| Crystal | Symmetry | Theory | Lowest zone-center optical phonon frequency (negative if imaginary) [cm⁻¹] |
|---|---|---|---|
| Hf2Ni2GaBi | #122 | PET-OMat-S (machine-learned potential) | 72.86 |
| Co3PdNi2 | #156 | GGA-PBEsol | 72.52 |